Calculated properties

With HSE06, we obtain for Sr2SnPbO6 (Cm) a volume of 16 Å³ per atom.
Calculations on AgCd2AlSe4 (#82) (pressure: 2 GPa) with HSE06 yield a computed smallest direct gap of 1.823 eV.
With rVV10, we obtain for Cd7Sn (#225) (cell parameters taken from Ag7Sn) a computed band gap of 0.0 eV.
With WC, we obtain for Sc3Ru2Ga (#123) a density of states within about 0.4 eV of the Fermi level of 0.498 states/eV per atom.